First-principles data

According to r2SCAN, Sc2NiCu [Pm-3m] has a formation energy of -0.4 eV atom⁻¹.

According to r2SCAN+rVV10, SrAgScTe3 [Cmcm] has a bulk modulus B0 of 45 GPa.

According to r2SCAN, Co₂CrNb [No. 156] has a formation energy of 0.0 eV atom⁻¹.

According to r2SCAN, GeN [R-3m] has a formation energy of 0.1 eV atom⁻¹.

According to r2SCAN+rVV10, Bi₄As₂S₃ [No. 123] has a formation energy of 0.1 eV atom⁻¹.

At the r2SCAN level, AlCuMn₂ [No. 12] shows a largest atomic magnetic moment of 3.51 μ_B, a μ0M of 0.00 T, a modulus of the electron spin polarization P(EF) of 0.00 % and an energy of the lowest non-ferromagnetic order relative to the ferromagnetic state of -24 meV per magnetic atom.

According to r2SCAN, a (110) slab of PtFe₃MnB₄ [No. 105] has a specific surface energy of 2.0 J m⁻².

According to r2SCAN+rVV10, Ni₄CuSe₅ [No. 160] has a net magnetization of 0.0 μB/atom.

According to r2SCAN+rVV10, Sn₂Sc₂O₅ [No. 15] has a formation energy of -2.8 eV atom⁻¹.

Experimentally, MgSiO3 (enstatite, Pbca) has a band gap of 8.8 eV (300 K, normal-incidence specular reflectance). At the DD-r2SCANH level, MgSiO₃ [No. 9] shows a calculated VBM–CBM gap of 8.9 eV.

At the r2SCAN level, a (0001) slab of NiCoGe [No. 194] (remark: perhaps lowered by a distortion) shows a specific surface energy of 1.4 J m⁻².

According to r2SCAN, Cs3MgInSn3 [P212121] has a crystal density of 3.98 g/cm3, a decomposition energy ΔEd (compound minus competing phases) of 43 meV/atom and a crystal binding energy relative to isolated atoms of 2.30 eV atom⁻¹.

According to r2SCAN, Al₂MnMgO₆ [No. 148] has a largest atomic magnetic moment of 2.54 μ_B, a μ0M of 0.00 T and an energy of the lowest non-ferromagnetic order relative to the ferromagnetic state of -3 meV per magnetic atom.

According to r2SCAN, LiB₃O₂N₂ [No. 115] has a crystal density of 3.19 g/cm3, a decomposition energy ΔEd (compound minus competing phases) of 118 meV/atom and a crystal binding energy relative to isolated atoms of 6.28 eV atom⁻¹.

According to r2SCAN, CaVO3F [Pnma] has a net magnetization of 0.0 μB/atom.

According to r2SCAN, Y₂Sr₂CP₂ [No. 166] has a net magnetization of 0.0 μB/atom.

According to r2SCAN+rVV10, ZrC₂O₆ [No. 14] has a calculated minimum direct band gap of 3.71 eV.

According to diffusion Monte Carlo on cohesion (with LDA's fixed nodes, against r2SCAN+rVV10), MgTeO₄ [No. 14] has a diffusion Monte Carlo correction to the cohesive energy of -0.36 eV atom⁻¹.

According to r2SCAN, RhLa₂Se [No. 166] has a net magnetization of 0.0 μB/atom.

According to r2SCAN, Al2C [Pa-3] has a formation energy of 0.5 eV atom⁻¹.

According to r2SCAN+U, with Eu³⁺ and U = 5 eV, Eu₂CsF₇ [No. 65] (U: 5, valence: 3) has a position of the highest occupied 4f level (r2SCAN+U) of -1.4 eV and a lowest-lying empty 4f level position calculated with r2SCAN + Hubbard U of 3.9 eV.

At the r2SCAN+rVV10 level, Al₂Co₂S₅ [No. 160] shows a crystal density of 3.49 g/cm3, a decomposition energy ΔEd (compound minus competing phases) of 25 meV/atom and a crystal binding energy relative to isolated atoms of 4.56 eV atom⁻¹.

According to r2SCAN, MnNdN₂ [No. 59] has an energy required to liberate one N₂ molecule of 2.52 eV per molecule and a mass of N₂ liberated in step 1 per unit mass of starting material of 1.2 %.

According to r2SCAN+rVV10, FeGeS2 [C2/c] has a crystal density of 3.51 g/cm3, a decomposition energy ΔEd (compound minus competing phases) of 71 meV/atom and a crystal binding energy relative to isolated atoms of 4.15 eV atom⁻¹.